First-principles data

* IrCoGeSi (space group P21), (100) surface, 13.9 Å film: revPBE density of states within about 0.2 eV of the Fermi energy 0.696 states/eV per atom
* hcp Fe (space group P63/mmc), (0001) surface, 9.6 Å film: LDA (remark: doubtful) density of states within about 0.2 eV of the Fermi energy 1.655 states/eV per atom
* C49-titanium disilicide, (001) slab, thickness t = 5.3 Å: rVV10 density of states within about 0.2 eV of the Fermi energy 0.488 states/eV per atom
* 3R-CaSi2 (space group R-3m): revPBE density of states within about 0.2 eV of the Fermi energy 0.223 states/eV per atom, average electron speed at the Fermi level 4.094 10⁵ m/s
* PtNiGeSi (space group Pmn21), (100) surface, 5.3 Å film: PW91 density of states within about 0.2 eV of the Fermi energy 0.455 states/eV per atom
* Fe3Ge2 (space group P-6m2, #187): LDA density of states within about 0.2 eV of the Fermi energy 0.718 states/eV per atom, spin polarization near the Fermi level -32.36 %, highest spin magnetic moment among all atomic sites 2.256 μ_B
* Ta2NbC3 (space group Immm, #71), (001) slab, thickness t = 4.7 Å: GGA-PBEsol density of states within about 0.2 eV of the Fermi energy 0.664 states/eV per atom
* ordered MoS0.25Se0.25Te1.5 (space group Pm, #6), nanosheet, layer number N = 1: PBE+D3(BJ) density of states within about 0.2 eV of the Fermi energy 0.326 states/eV per atom
* WHfSe4 (space group Cm, #8), nanosheet, 2-layer-thick film: optB88-vdW density of states within about 0.2 eV of the Fermi energy 0.586 states/eV per atom
* ordered W0.5Mo0.5N (space group Imm2, #44), (100) slab, thickness t = 4.3 Å: rev-vdW-DF2 density of states within about 0.2 eV of the Fermi energy 0.680 states/eV per atom
* BaCu2PAs (space group I4mm), (100) surface, 8.2 Å film: GGA-PBEsol (remark: doubtful) density of states within about 0.2 eV of the Fermi energy 0.448 states/eV per atom
* ordered FeS0.5Se0.5 (space group P4mm, #99), nanosheet, 3-layer-thick film: r²SCAN (remark: doubtful) density of states within about 0.2 eV of the Fermi energy 0.569 states/eV per atom
* B2 nickel monoaluminide (space group Pm-3m, #221), (110) slab, thickness t = 6.1 Å: GGA-PBEsol density of states within about 0.2 eV of the Fermi energy 0.517 states/eV per atom
* Ti2Ag (space group I4/mmm, #139), (001) slab, thickness t = 5.9 Å: LDA (VWN) density of states within about 0.2 eV of the Fermi energy 2.084 states/eV per atom
* MnFe (space group P4/mmm), (101) surface, 11.9 Å film: LDA (remark: doubtful) density of states within about 0.2 eV of the Fermi energy 1.315 states/eV per atom
* zirconium diboride, thin (11-20)-oriented layer, ~8 Å thick, outermost Zr replaced by Sc: GGA-PBEsol density of states within about 0.2 eV of the Fermi energy 0.395 states/eV per atom
* FeB-type HfSi (space group Pnma): GGA-PBE density of states within about 0.2 eV of the Fermi energy 0.231 states/eV per atom
* TiGeSi (space group C2/c), (010) surface, 12.5 Å film: GGA-PBEsol density of states within about 0.2 eV of the Fermi energy 0.507 states/eV per atom
* NiPt (space group R-3m, #166), (10-10) slab, thickness t = 3.9 Å: GGA-PBE density of states within about 0.2 eV of the Fermi energy 1.785 states/eV per atom, spin polarization near the Fermi level -60.26 %, highest spin magnetic moment among all atomic sites 1.001 μ_B
* ordered FeS0.5Te0.5 (space group P2_1/m, #11): LDA density of states within about 0.2 eV of the Fermi energy 0.701 states/eV per atom, spin polarization near the Fermi level -16.60 %, highest spin magnetic moment among all atomic sites 1.431 μ_B
* actinium, thin (110)-oriented layer, ~10 Å thick: GGA-PBEsol density of states within about 0.2 eV of the Fermi energy 1.765 states/eV per atom
* indium (space group Fm-3m, #225), (110) slab, thickness t = 8.5 Å: GGA-PBE (remark: doubtful) density of states within about 0.2 eV of the Fermi energy 0.445 states/eV per atom
* ordered PtGe0.5Si0.5 (space group Pmn2_1, #31): GGA-PBE density of states within about 0.2 eV of the Fermi energy 0.225 states/eV per atom
* Zr4CrN5 (space group Immm, #71), (010) slab, thickness t = 6.8 Å: GGA-PBEsol density of states within about 0.2 eV of the Fermi energy 0.341 states/eV per atom, spin polarization near the Fermi level 5.87 %, highest spin magnetic moment among all atomic sites 2.484 μ_B
* RuNiSi4, (101) film, about 13 Å thick ({111} on the underlying cubic axes), with Ge for the outermost Si: GGA-PBEsol density of states within about 0.2 eV of the Fermi energy 0.298 states/eV per atom
* TaTe2 (space group R-3m): r2SCAN+rVV10 density of states within about 0.2 eV of the Fermi energy 0.591 states/eV per atom, average electron speed at the Fermi level 5.350 10⁵ m/s
* SnCuO2 (space group P4mm, #99): PBE+U density of states within about 0.2 eV of the Fermi energy 0.383 states/eV per atom, average electron speed at the Fermi level 3.593 10⁵ m/s
* WMo2AlN4 (space group Cm, #8), (010) slab, thickness t = 7.7 Å: r2SCAN+SOC density of states within about 0.2 eV of the Fermi energy 0.349 states/eV per atom
* AgCuAl (space group I4mm, #107), (100) slab, thickness t = 11.0 Å: r²SCAN (remark: doubtful) density of states within about 0.2 eV of the Fermi energy 0.277 states/eV per atom
* WMoN (space group I4_1md, #109): GGA-PBEsol density of states within about 0.2 eV of the Fermi energy 0.642 states/eV per atom
* Co2PdNi (space group Pmmm), (110) surface, 4.2 Å film: GGA-PBE density of states within about 0.2 eV of the Fermi energy 1.214 states/eV per atom, spin polarization near the Fermi level -73.09 %, highest spin magnetic moment among all atomic sites 1.865 μ_B
* bcc tungsten: revPBE density of states within about 0.2 eV of the Fermi energy 0.443 states/eV per atom, average electron speed at the Fermi level 8.260 10⁵ m/s